First-principles data

[MACE-MPA-0 (machine-learned potential)] CoIn2S4 (No. 82): lowest zone-centre optic mode frequency (negative when imaginary) = 81.67 cm^-1
[MACE-MPA-0 (machine-learned potential)] BaMgAuSi2 (No. 119): lowest zone-centre optic mode frequency (negative when imaginary) = 56.59 cm^-1
[GFN1-xTB (tight binding)] HgPb4Se5 (No. 166): lowest zone-centre optic mode frequency (negative when imaginary) = 41.27 cm^-1
[GGA-PBEsol] BaSr2Ti3O9 (P4/mmm), +1% biaxial strain in the (100) plane: lowest zone-centre optic mode frequency (negative when imaginary) = -171.8 cm^-1, one-third of the trace of the high-frequency dielectric tensor = 6.535, static refractive index n(0) averaged over directions = 2.556
[LDA] CsKPdSi2 (No. 187): lowest zone-centre optic mode frequency (negative when imaginary) = 26.17 cm^-1
[MACE-MPA-0 (machine-learned potential)] In2PbMnCl6 (No. 148): lowest zone-centre optic mode frequency (negative when imaginary) = 39.65 cm^-1
[PET-OMat-S (machine-learned potential)] AuCuGaAl (No. 216): lowest zone-centre optic mode frequency (negative when imaginary) = 67.46 cm^-1
[MACE-MPA-0 (machine-learned potential)] Co2AuAl4 (No. 44) (remark: doubtful: it relaxed to a cell whose proportions differ from the given one's by over 8%): lowest zone-centre optic mode frequency (negative when imaginary) = 63.41 cm^-1
[PET-OMAD-S (machine-learned potential)] Sn2Zn3Se2Te3 (No. 12): lowest zone-centre optic mode frequency (negative when imaginary) = -62.33 cm^-1
[PET-MAD-S 1.6 (machine-learned potential)] Sc6PAs5 (C2/m): lowest zone-centre optic mode frequency (negative when imaginary) = 118.5 cm^-1
[GGA-PBEsol] UFe3B2 (No. 191), ε_biax = +4.5% in the (0001) plane: lowest zone-centre optic mode frequency (negative when imaginary) = 76.49 cm^-1
[PET-OMat-S (machine-learned potential)] CdAl4P4S (No. 160): lowest zone-centre optic mode frequency (negative when imaginary) = 49.14 cm^-1
[r²SCAN] Zr6NO (No. 148): lowest zone-centre optic mode frequency (negative when imaginary) = 112.1 cm^-1
[MACE-MPA-0 (machine-learned potential)] MgHg4S3Se2 (No. 160): lowest zone-centre optic mode frequency (negative when imaginary) = 18.08 cm^-1
[PET-OMat-S (machine-learned potential)] ZrMnPt2 (No. 123): lowest zone-centre optic mode frequency (negative when imaginary) = 90.37 cm^-1
[r²SCAN] Ti2Cu7 (No. 69): lowest zone-centre optic mode frequency (negative when imaginary) = 77.00 cm^-1